Calculated properties

r²SCAN predicts that Si2CGe [Pmm2] (-2.25% uniaxial strain along [010]) has a density of states N(E) averaged over approximately EF ± 0.2 eV of 0.053 states/eV per atom and an axial stress under uniaxial loading (tensile positive) of -4.835 GPa.